SrAuIn3 (I4mm), 197Au Mössbauer spectrum / r2SCAN / quadrupole splitting (Au): -0.99 mm/s / field gradient Vzz (Au): -9.32 ×10²¹ V/m² / field gradient's asymmetry (Au): 0.00
tetragonal LaVO4 (I41/amd), neutral O vacancy, O-rich / r2SCAN / defect formation energy: 5.69 eV
Ni2IrSn (P4/mmm) / r2SCAN / field gradient Vzz (Ir): -17.4 ×10²¹ V/m² / field gradient's asymmetry (Ir): 0.00
ScSbSe3 (P21/m), Gd on Sb's site, in the growth that favours it most / r2SCAN+rVV10 with HSE06 band edges / formation energy with Fermi level in mid gap: 0.29 eV